Simulation summary

Q: What does PBE give for V2CN (space group P4/mmm) (-2.4% biaxial strain in the (110) plane)?
A: The lowest optical-branch frequency at the BZ center (negative for an imaginary mode) is 159.5 cm⁻¹.